{"formula": "ordered Sb2Se0.5Te2.5", "sg": "No. 8", "case": "2D sheet, 2 layers", "xc": "PBE0@PBE", "remark": "doubtful", "ionization potential (IP) [eV]": 5.20}